DFT results

diindium selenide (In2Se) (space group Cmcm, #63) / optB86b-vdW / density of states within about 0.2 eV of the Fermi level: 0.261 states/eV per atom
In2Ga2BSb5 (space group I-4m2, #119) / LAK / density of states within about 0.2 eV of the Fermi level: 0.030 states/eV per atom
SrSnP (space group P4/nmm, #129) / GGA-PBEsol / density of states within about 0.2 eV of the Fermi level: 0.265 states/eV per atom
WMoAl2 (space group Pm), on the lattice of WMoNi2 / AM05 / density of states within about 0.2 eV of the Fermi level: 0.439 states/eV per atom